DFT results

Compound & Symmetry & Case & Theory & Remark & Result & lab value \\
\hline
Ru & Fm-3m & - & PBEsol & - & density of states within about 0.2 eV of the Fermi level 1.054 states/eV per atom; mean Fermi velocity 6.933 10⁵ m/s; shear modulus (Hill average) 200.7 GPa; Young's modulus (Hill average) 502.8 GPa; elastic constant C11 516.4 GPa; elastic constant C12 250.5 GPa & Ru (hcp, P63/mmc): shear modulus = 173 GPa (298 K, annealed), Young's modulus = 414 GPa (293 K, static) \\
Cd6S5Se & No. 156 & - & WC & - & formation energy -0.62 eV per atom & - \\
Ge3Si & R3m & -2.25% biaxial strain in the (0001) plane, other dimensions held & LDA & - & lowest optical phonon at the zone centre (negative if imaginary) 68.87 cm⁻¹ & - \\
LiCuMn2O4 & P-1 & -3.6% biaxial strain in the (001) plane & PBE & doubtful: the cells may differ in a second way, such as a distortion that only some of them made, so their differences needn't come from the stated change & energy relative to the unstrained cell 20.69 meV/atom; mean in-plane stress, positive in tension -7.427 GPa & - \\
Sn & No. 148 & - & PBE & - & density of states within about 0.2 eV of the Fermi level 0.184 states/eV per atom & - \\
Mn2AsPS6 & - & sheet, +6% biaxial strain in its plane & HSE06 & doubtful & work function 6.42 eV & - \\
Ba2LaO6Sb & No. 148 & [1-100], [11-20] shear strain component = +2.25% & PET-OMAD-S (machine-learned potential) & - & energy relative to the unstrained cell 1.114 meV/atom; shear stress 0.966 GPa & - \\
GeMg4O8Si & No. 156 & ε_biax = +2.25% in the (10-10) plane, all other strains zero & PBEsol & - & mean distance to the nearest neighbour 1.825 Å; shortest distance from Mg to its first shell of neighbours 2.052 Å; longest distance from Mg to its first shell of neighbours 2.326 Å & - \\
O5TiW & No. 31 & - & PBE & - & volume 13.5 Å³ per atom & - \\
Ag2Au3Cd3Pd4 & No. 164 & - & PBEsol & - & density of states within about 0.4 eV of the Fermi level 0.329 states/eV per atom & - \\
Ge2Bi2Se2Te3 & Cm & - & PET-OMat-S (machine-learned potential) & - & formation energy -0.17 eV per atom & - \\
Co8MoNbTa2 & No. 156 & uniaxially strained by -0.8% along [0001] & PBE & - & mean transverse strain 0.232 % & - \\